Simulation summary

bare monoclinic HfO2(-111), surface O atom (bonded to 2 Hf, and to W of the adsorbate; 0.2 Å above the adsorbate-free surface's top heavy atom) beside the adsorbed product of the step WF6 → WF5* + F*, coverage 0.76 per nm² | r2SCAN+rVV10 (remark: the product may have lower forms) | shortest O–Hf bond length: 2.23 Å | max. O-Hf bond distance: 2.33 Å | interatomic distance of the O-W bond (substrate to adsorbate): 1.88 Å